DFT results

compound  system  functional  remark  quadrupole coupling C_Q of ²H [MHz]  field-gradient asymmetry η
amorphous oxide of In and Zn in the atomic ratio 1:2  H atom (of a hydroxyl; nearest O at 0.992 and 1.70 Å; its O has In at 2.11 Å (which has 4 O), In at 2.18 Å (6 O)) at an O vacancy holding two H (charge +2; as one H on metal and a hydroxyl; the missing O was bonded to 2 In and 2 Zn; nearest metals Zn at 1.9 Å, In at 2.0 Å, In at 2.3 Å, Zn at 3.0 Å and Zn at 3.5 Å)  r2SCAN  such values missed their lab check, which had only other elements; a learned potential made the glass  0.212  0.07
a-InGaZnO₄ at a low density of 5.24 g/cm³  H atom (neighbours Zn at 1.64 Å (which has 3 O), Zn at 1.80 Å (3 O); nearest O at 2.69 and 2.81 Å) at interstitial H (charge -1; as H on metal; nearest metals Zn at 1.6 Å, Zn at 1.8 Å, Zn at 3.3 Å, Ga at 3.4 Å and Ga at 3.7 Å)  LAK on r2SCAN geometries  such values missed their lab check, which had only other elements; a learned potential made the glass; usually not the lowest form at this charge; the sign means little, as η is near 1  0.041  0.91
amorphous multicomponent oxide with In, Ga and Zn cations in a mole ratio of 10:1:1  H atom (neighbours Zn at 1.82 Å (which has 5 O), In at 1.97 Å (5 O), In at 2.11 Å (6 O); nearest O at 2.44 and 2.49 Å) at interstitial H (charge -1; as H on metal; nearest metals Zn at 1.8 Å, In at 2.0 Å, In at 2.1 Å, Zn at 3.2 Å and In at 3.3 Å)  r2SCAN  such values missed their lab check, which had only other elements; a learned potential made the glass; usually not the lowest form at this charge  0.040  0.72
amorphous multicomponent oxide with In, Ga and Zn cations in a mole ratio of 2:3:1  H atom (neighbours Ga at 1.54 Å (which has 3 O), Ga at 1.92 Å (4 O); nearest O at 2.38 and 2.50 Å) at interstitial H (charge -1; as H on metal; nearest metals Ga at 1.5 Å, Ga at 1.9 Å, Ga at 3.1 Å, Ga at 3.6 Å and In at 3.8 Å)  r2SCAN  such values missed their lab check, which had only other elements; a learned potential made the glass; usually not the lowest form at this charge; includes a lasting rearrangement of the glass  0.096  0.17
amorphous oxide of In and Zn in the atomic ratio 5:1  H atom (of a hydroxyl; nearest O at 0.987 and 1.83 Å; its O has In at 2.25 Å (which has 6 O), In at 2.25 Å (6 O), In at 2.45 Å (5 O)) at an O vacancy holding two H (charge +2; as one H on metal and a hydroxyl; the missing O was bonded to 3 In; nearest metals In at 2.1 Å, In at 2.1 Å, In at 2.3 Å, In at 3.4 Å and In at 3.6 Å)  LAK on r2SCAN geometries  such values missed their lab check, which had only other elements; a learned potential made the glass; includes a lasting rearrangement of the glass  0.231  0.08
amorphous multicomponent oxide with In, Ga and Zn cations in a mole ratio of 2:2:1  H atom (neighbours Ga at 1.75 Å (which has 4 O), Zn at 1.85 Å (4 O), In at 2.04 Å (5 O); nearest O at 2.40 and 2.49 Å) at interstitial H (charge -1; as H on metal; nearest metals Ga at 1.8 Å, Zn at 1.9 Å, In at 2.0 Å, Ga at 3.3 Å and Zn at 3.7 Å)  LAK on r2SCAN geometries  such values missed their lab check, which had only other elements; a learned potential made the glass; usually not the lowest form at this charge  -0.035  0.56
amorphous In-Ga-Zn oxide (In:Ga:Zn = 1:3:2)  H atom (neighbours Zn at 1.76 Å (which has 3 O), In at 1.83 Å (5 O); nearest O at 2.40 and 2.57 Å) at interstitial H (charge -1; as H on metal; nearest metals Zn at 1.8 Å, In at 1.8 Å, Ga at 2.6 Å, Zn at 2.9 Å and Zn at 3.0 Å)  HSE06 on r2SCAN geometries  such values missed their lab check, which had only other elements; a learned potential made the glass; usually not the lowest form at this charge  0.058  0.25
a-Ga₂O₃  H atom (neighbours Ga at 1.57 Å (which has 4 O); nearest O at 2.47 and 2.57 Å) at interstitial H (charge -1; as H on metal; nearest metals Ga at 1.6 Å, Ga at 2.8 Å, Ga at 2.9 Å, Ga at 3.0 Å and Ga at 3.2 Å)  LAK on r2SCAN geometries  such values missed their lab check, which had only other elements; a learned potential made the glass; usually not the lowest form at this charge  0.072  0.10
amorphous multicomponent oxide with In, Ga and Zn cations in a mole ratio of 3:1:2  H atom (of a hydroxyl; nearest O at 0.988 and 1.72 Å; its O has In at 2.11 Å (which has 5 O), In at 2.14 Å (6 O)) at interstitial H (charge +1; as a hydroxyl; nearest metals In at 2.4 Å, In at 2.6 Å, In at 2.8 Å, In at 2.9 Å and In at 3.4 Å)  r2SCAN  such values missed their lab check, which had only other elements; a learned potential made the glass  0.224  0.08
amorphous oxide of Ga and Zn in the atomic ratio 1:5  H atom (neighbours Ga at 1.61 Å (which has 3 O), Zn at 1.96 Å (4 O); nearest O at 2.46 and 2.60 Å) at interstitial H (charge -1; as H on metal; nearest metals Ga at 1.6 Å, Zn at 2.0 Å, Zn at 2.8 Å, Zn at 2.9 Å and Zn at 3.1 Å)  r2SCAN  such values missed their lab check, which had only other elements; a learned potential made the glass; usually not the lowest form at this charge; includes a lasting rearrangement of the glass  0.074  0.07
amorphous multicomponent oxide with In, Ga and Zn cations in a mole ratio of 3:1:1  H atom (neighbours Zn at 1.63 Å (which has 3 O), Zn at 1.75 Å (3 O); nearest O at 2.43 and 2.50 Å) at interstitial H (charge -1; as H on metal; nearest metals Zn at 1.6 Å, Zn at 1.7 Å, In at 2.6 Å, In at 2.7 Å and In at 3.5 Å)  HSE06 on r2SCAN geometries  such values missed their lab check, which had only other elements; a learned potential made the glass; usually not the lowest form at this charge; includes a lasting rearrangement of the glass  0.050  0.82
amorphous In-Ga-Zn oxide (In:Ga:Zn = 5:1:6)  H atom (neighbours Ga at 1.57 Å (which has 3 O), Zn at 1.72 Å (3 O); nearest O at 2.48 and 2.59 Å) at an O vacancy holding one H (charge -1; as H on metal; the missing O was bonded to 1 In, 1 Ga and 1 Zn; nearest metals In at 1.7 Å, In at 2.0 Å, In at 2.3 Å, Zn at 2.3 Å and Zn at 3.7 Å)  LAK on r2SCAN geometries  such values missed their lab check, which had only other elements; a learned potential made the glass; the structure isn't a minimum in HSE06; metals trap two of the electrons, and in HSE06 such forms are almost never as stable as charge +1  0.098  0.15
amorphous multicomponent oxide with In, Ga and Zn cations in a mole ratio of 1:2:1  H atom (neighbours Ga at 1.58 Å (which has 3 O), In at 2.01 Å (5 O); nearest O at 2.46 and 2.72 Å) at an O vacancy holding two H (charge +2; as one H on metal and a hydroxyl; the missing O was bonded to 1 In, 2 Ga and 1 Zn; nearest metals Ga at 1.7 Å, Ga at 2.2 Å, In at 2.4 Å, Zn at 2.5 Å and Zn at 3.6 Å)  r2SCAN  such values missed their lab check, which had only other elements; a learned potential made the glass  0.079  0.30
amorphous oxide of In and Ga in the atomic ratio 3:1  H atom (neighbours Ga at 1.53 Å (which has 3 O); nearest O at 2.42 and 2.52 Å) at an O vacancy holding two H (charge 0; as two H on metals; the missing O was bonded to 1 In and 2 Ga; nearest metals Ga at 1.8 Å, In at 2.2 Å, Ga at 2.5 Å, Ga at 2.9 Å and Ga at 3.5 Å)  HSE06 on r2SCAN geometries  such values missed their lab check, which had only other elements; a learned potential made the glass  0.080  0.06
amorphous oxide of In and Ga in the atomic ratio 1:5  H atom (neighbours Ga at 1.55 Å (which has 4 O); nearest O at 2.44 and 2.47 Å) at an O vacancy holding two H (charge +2; as one H on metal and a hydroxyl; the missing O was bonded to 3 Ga; nearest metals Ga at 2.0 Å, Ga at 2.2 Å, Ga at 2.6 Å, Ga at 3.2 Å and Ga at 3.4 Å)  LAK on r2SCAN geometries  such values missed their lab check, which had only other elements; a learned potential made the glass  0.084  0.11
amorphous In-Ga oxide (In:Ga = 1:1)  H atom (neighbours Ga at 1.66 Å (which has 3 O), In at 2.26 Å (5 O); nearest O at 2.65 and 2.79 Å) at an O vacancy holding two H (charge +2; as one H on metal and a hydroxyl; the missing O was bonded to 2 In and 1 Ga; nearest metals Ga at 1.9 Å, In at 2.3 Å, In at 2.3 Å, Ga at 3.6 Å and In at 3.7 Å)  LAK on r2SCAN geometries  such values missed their lab check, which had only other elements; a learned potential made the glass  0.062  0.23
amorphous multicomponent oxide with In, Ga and Zn cations in a mole ratio of 1:1:2  H atom (neighbours Zn at 1.72 Å (which has 3 O), In at 2.06 Å (4 O), In at 2.28 Å (5 O); nearest O at 2.63 and 2.79 Å) at an O vacancy holding two H (charge +2; as one H on metal and a hydroxyl; the missing O was bonded to 3 In and 1 Zn; nearest metals Zn at 1.9 Å, In at 2.0 Å, In at 2.3 Å, In at 2.9 Å and Zn at 3.7 Å)  LAK on r2SCAN geometries  such values missed their lab check, which had only other elements; a learned potential made the glass  -0.034  0.82
amorphous multicomponent oxide with In, Ga and Zn cations in a mole ratio of 5:1:3  H atom (neighbours In at 1.86 Å (which has 4 O), In at 2.08 Å (5 O); nearest O at 2.81 and 2.92 Å) at an O vacancy holding two H (charge 0; as two H on metals; the missing O was bonded to 3 In and 1 Zn; nearest metals In at 1.9 Å, In at 2.5 Å, In at 2.5 Å, Zn at 2.6 Å and In at 3.6 Å)  HSE06 on r2SCAN geometries  such values missed their lab check, which had only other elements; a learned potential made the glass  0.059  0.10
amorphous oxide of In and Zn in the atomic ratio 1:5  H atom (neighbours Zn at 1.72 Å (which has 3 O), Zn at 1.91 Å (4 O); nearest O at 2.48 and 2.59 Å) at interstitial H (charge -1; as H on metal; nearest metals Zn at 1.7 Å, Zn at 1.9 Å, Zn at 2.3 Å, Zn at 2.6 Å and Zn at 3.1 Å)  HSE06 on r2SCAN geometries  such values missed their lab check, which had only other elements; a learned potential made the glass; usually not the lowest form at this charge  0.051  0.10
amorphous multicomponent oxide with In, Ga and Zn cations in a mole ratio of 1:1:4  H atom (of a hydroxyl; nearest O at 0.979 and 1.72 Å; its O has Zn at 1.96 Å (which has 4 O), Zn at 1.99 Å (5 O), In at 2.21 Å (4 O)) at interstitial H (charge -1; as a hydroxyl; nearest metals Zn at 2.4 Å, Zn at 2.6 Å, Zn at 2.6 Å, Ga at 2.7 Å and In at 2.7 Å)  HSE06 on r2SCAN geometries  such values missed their lab check, which had only other elements; a learned potential made the glass; the structure isn't a minimum in HSE06; it may ionize in a larger cell; metals trap two of the electrons, and in HSE06 such forms are almost never as stable as charge +1  0.241  0.03
amorphous multicomponent oxide with In, Ga and Zn cations in a mole ratio of 2:1:3  H atom (neighbours Zn at 1.58 Å (which has 3 O), Zn at 1.86 Å (4 O); nearest O at 2.38 and 2.58 Å) at interstitial H (charge -1; as H on metal; nearest metals Zn at 1.6 Å, Zn at 1.9 Å, Zn at 2.8 Å, Zn at 3.0 Å and In at 3.1 Å)  HSE06 on r2SCAN geometries  such values missed their lab check, which had only other elements; a learned potential made the glass; the structure isn't a minimum in HSE06; usually not the lowest form at this charge  0.087  0.10
amorphous oxide of Ga and Zn in the atomic ratio 5:1  H atom (neighbours Ga at 1.55 Å (which has 3 O), Zn at 1.93 Å (4 O), Zn at 2.15 Å (4 O); nearest O at 2.33 and 2.37 Å) at an O vacancy holding one H (charge -1; as H on metal; the missing O was bonded to 2 Ga and 2 Zn; nearest metals Ga at 1.4 Å, Ga at 1.7 Å, Ga at 2.1 Å, Ga at 3.0 Å and Ga at 3.6 Å)  HSE06 on r2SCAN geometries  such values missed their lab check, which had only other elements; a learned potential made the glass; metals trap two of the electrons, and in HSE06 such forms are almost never as stable as charge +1  0.085  0.26
a-In₂O₃  H atom (of a hydroxyl; nearest O at 0.984 and 2.04 Å; its O has In at 2.18 Å (which has 6 O), In at 2.23 Å (5 O), In at 2.36 Å (6 O)) at interstitial H (charge +1; as a hydroxyl; nearest metals In at 2.5 Å, In at 2.6 Å, In at 2.9 Å, In at 3.1 Å and In at 3.3 Å)  HSE06 on r2SCAN geometries  such values missed their lab check, which had only other elements; a learned potential made the glass; the structure isn't a minimum in HSE06  0.245  0.08
amorphous multicomponent oxide with In, Ga and Zn cations in a mole ratio of 4:2:3  H atom (of a hydroxyl; nearest O at 0.970 and 2.37 Å; its O has Zn at 2.02 Å (which has 4 O), In at 2.21 Å (6 O), Zn at 2.26 Å (5 O)) at interstitial H (charge +1; as a hydroxyl; nearest metals Zn at 2.5 Å, Zn at 2.7 Å, Zn at 2.8 Å, In at 2.9 Å and Ga at 3.6 Å)  LAK on r2SCAN geometries  such values missed their lab check, which had only other elements; a learned potential made the glass  0.288  0.01